First-principles data

Crystal	Space group	Case	Theory	Result
Mg4Cu5Zn	P4/mmm	(110) surface, 4.4 Å film	r²SCAN	E_surf 1.01 J m⁻²
In5GaP2Sb4	Cm	neutral In vacancy (site 1 of 5), 24-atom cell	r²SCAN	average nearest-neighbor outward relaxation at the defect site -0.662 angstrom; maximum host-atom displacement 2.396 angstrom
Ni2CuAl5	R3m	-	HSE	density of states N(E) averaged over approximately E_F ± 0.2 eV 0.273 states/eV per atom
Al3Ga2ScN6	P3m1	neutral nitrogen monovacancy (site 6 of 6), 36-site supercell	AM05	computed maximum gap around the Fermi energy 2.498 eV; computed HOMO-LUMO energy gap ΔE_HL 0.000 eV
AlIn2Se3	P1	-	GW (G0W0@r2SCAN)	computed E_g^dir 2.150 eV
Ti3Pt	Pm-3n	Cd substituting for Ti, 16.7% Cd	vdW-DF-C09	density of states N(E) averaged over approximately E_F ± 0.4 eV 1.109 states/eV per atom
brownmillerite-type Al2Ca2O5	-	substitutional tantalum on the calcium site, substitution level 1/8	HSE	computed maximum gap around the Fermi energy 2.855 eV; computed HOMO-LUMO energy gap ΔE_HL 2.080 eV; total magnetization of the cell 1 μ_B; maximum site-projected spin moment 0.435 μ_B
V2AlN	P63/mmc	(11-20) surface, 5.7 Å film	HSEsol	computed E_gap 0.00 eV